Simulation summary

[r2SCAN on HSE06 geometries] α-gallium nitride, Os dopant on a Ga site, charge 0, spin 1/2, about Cs symmetry, nucleus: Ga with 4 N at 1.94 to 1.97 Å, 3.32 Å from the atom with the most spin, mean of 2 alike (remark: the isotropic part lacks core polarization; in a test radical the isotropic part was over 25% off the all-electron value): gallium-69 contact hyperfine constant = 54.7 MHz, Ga-69 dipolar hyperfine constant A_dip (A∥ = A_iso + 2A_dip) = 2.34 MHz